Simulation summary

Task: estimate the DD-RSH-CAM result for a Na atom occupying an Al lattice site in ScAl₇N₈ in #8 (ordered compound, not a random alloy, Wyckoff site 2a, 4 × N at d_avg = 1.91 Å) (remark: this charge state isn't settled).
Answer: shortest Na–N bond length, q = +4 2.20 Å, displacement of Na from the lattice site in charge state +4 2.01 Å, shortest Na–N bond length, q = -1 2.18 Å, displacement of Na from the lattice site in charge state -1 0.12 Å, shortest Na–N bond length, q = -2 2.19 Å and displacement of Na from the lattice site in charge state -2 0.05 Å

Task: estimate the RPBE//rev-vdW-DF2 result for the reaction AlCl2* + CuCl* → AlCl3* + Cu* on Al-terminated θ-CuAl2(001).
Answer: E_act vs. separately adsorbed reactants 0.46 eV

Q: What does r2SCAN give for C on O's site in monoclinic HfO2 in P21/c (on the O site with 3 Hf neighbours at a mean 2.08 Å, net spin 1 μB at charge +1 and 0 μB at charge 0, in a metastable form at charge 0) (remark: it has rearranged away from the named sites; one charge is never the lowest (negative U))?
A: The mass-weighted displacement ΔQ between charge states +1 and 0 is 4.96 amu^½ Å and the largest atomic displacement between the +1 and 0 charge states is 0.48 Å.

Q: What does transition-state theory on rev-vdW-DF2//r2SCAN+rVV10 give for the reaction [C6H5N]H* + RuCp2 → [C6H5N]Ru(C5H5)* + CpH (RuCp2 = bis(cyclopentadienyl)ruthenium) at a full inhibitor layer of aniline (bound by aniline → C6H6N* + ½ H2; 1.9 per nm²) on Ru (0001), bare (supercell area 1.57 nm², p_gas = 10 Pa) (remark: not checked against measurements; with estimated vibrations)?
A: The log10 of the rate constant from the adsorbed state in s⁻¹ at 250 °C is -9.5.

Task: estimate the ωB97M-V//r2SCAN+rVV10 result for the etch step (*O)2(*S)SiF + H2O(g) → (*O)(*S)SiF(OH) + *OH (H2O breaking the Si-O back bond; S in place of one of the site's O neighbours) on α-cristobalite SiO2(101) with 4.9 single silanols per nm² (1.63 nm² cell) (remark: not checked against measurements).
Answer: adsorption energy of the unreacted molecule (negative = exothermic) -0.60 eV, reaction energy from the separated reactants to the product 0.36 eV and ΔE (separated reactants → product, best site) -0.13 eV

Q: What does transition-state theory on r2SCAN-D4//PBE0-D3(BJ) give for the gas-phase reaction SnMe3(NiPr2) → SnMe3(NHiPr) + propene (remark: not checked against measurements)?
A: The log10(k∞/s⁻¹) at 200 °C is -13.9, the log10(k∞/s⁻¹) at 300 °C is -9.2 and the log10(k∞/s⁻¹) at 400 °C is -5.8.

Q: What does r2SCAN+rVV10 give for MoO2Cl2 adsorbed on a full inhibitor layer of 1-octanethiol (bound by OctSH + OH* → C8H17S* + H2O; 4.5 per nm²) on amorphous Al2O3 with 7.2 OH per nm² (1.11 nm² cell) (remark: one patch of a glass that a learned potential made; the slab has a lower form)?
A: The shortest distance from the molecule's Mo to an inhibitor's H is 2.83 Å, the vertical position of the precursor's Mo atom relative to the topmost non-hydrogen atom of the unperturbed layer, positive above is 0.4 Å and the net molecular charge in the adsorbed state (Bader partitioning) is -0.01 e.

Task: estimate the B3LYP-D4/C-PCM result for the third transition state in the aqueous cleavage of the Si-N bond of Si(OSiH3)(NH2)2-NHSiH3 (a cluster model of silicon oxynitride) by H3PO4 (3 further explicit waters, etchant at 1 mol/L, associative path; at this point: Si-O forms).
Answer: r(Si–N_leaving) 1.735 Å, magnitude of the imaginary wavenumber 132 cm-1, interatomic distance r(Si-O) for the developing bond 2.272 Å and angle between the incoming and leaving groups at the reaction center 167 deg